Computed values

DFT-r2SCAN predicts that an O atom (of a hydroxyl; neighbours Ga at 1.90 Å (which has 4 O), Ga at 2.06 Å (5 O); H at 1.002 Å; 1.0 Å from the defect) at an O vacancy holding two H (charge +2; as one H on metal and a hydroxyl; the missing O was bonded to 1 Ga and 2 Zn; nearest metals Ga at 2.1 Å, Zn at 2.2 Å, Zn at 2.5 Å, Zn at 3.3 Å and Ga at 3.9 Å) in underdense amorphous InGaZnO₄ of density 5.53 g/cm³ (remark: not checked against measurements; a learned potential made the glass; without the cell's charged background, about 0.2 eV higher per unit of positive charge; with the core hole its sign may differ) has an O 1s binding energy shift without final-state effects, relative to the O average in the defect-free film of 1.21 eV and an initial-state O 1s core-level binding energy shift relative to the same atom in the defect-free structure of 1.36 eV.
HSE06 on r2SCAN geometries predicts that a hydroxyl's O at interstitial H (charge -1; with two electrons trapped on metals) in amorphous oxide with a metal composition of In:Ga:Zn = 4:2:3 (remark: such values missed their lab check; a learned potential made the glass; most sites may ionize in a larger cell; some sites include a lasting rearrangement of the glass; most sites are probably less stable than at charge +1) has a mean magnitude of the ¹⁷O quadrupolar coupling constant C_Q over the 5 sites coordinated by 2 In and 1 Zn of 5.11 MHz, a size of the quadrupole coupling C_Q of ¹⁷O (mean over the 3 sites where it's bonded to 3 In) of 5.09 MHz and a mean magnitude of the ¹⁷O quadrupolar coupling constant C_Q over the 4 sites coordinated by 1 In and 2 Zn of 5.28 MHz.
binary-encounter-Bethe (BEB) theory on Hartree-Fock orbitals with an ωB97M-V threshold predicts that gaseous ReO2Me (name: methyldioxorhenium) (remark: not checked against measurements; Hartree-Fock's electronic state may differ from DFT's) has a maximum total ionisation cross section by electron impact of 9.63 Å² and a peak position of the electron-impact ionization cross section of 87 eV.
r2SCAN+rVV10 predicts that the reaction H* + H* → H2(g) (recombinative desorption) at neighbouring atoms of two dimers in one row (Si-H and Si-H) on hydrogen-passivated silicon (001) 2×1 surface at −3.0% strain parallel to the surface (lateral cell area of 2.22 nm²) has a TS distance between the two H atoms that become bonded of 0.78 Å, a transition-state interatomic distance of the Si–H bond broken in the reaction, smaller of two values of 2.36 Å, a TS bond length of the longer of the two Si–H bonds that are cleaved of 2.39 Å and a lower bound on the imaginary mode frequency at the first-order saddle point of 243 1/cm.